compound	system	method	remark	segregation energy from the film's middle (negative if favorable) [eV per Nb]
vacuum-separated HfO2 (101) slab containing 6 cation planes and constructed from the tetragonal structure (space group P42/nmc)	indexed on a 3.6 × 3.6 × 5.2 Å cell, bare, doped with 1 Nb for Hf and 1 N for O per 45 Å² cell, dopants in the outermost cation layer	one-shot HSE06 on r2SCAN+rVV10 orbitals and geometries	the same calculation in r2SCAN+rVV10 missed its lab check; the doped film is only metastable; the doped film is only metastable with the dopants in the middle	-0.342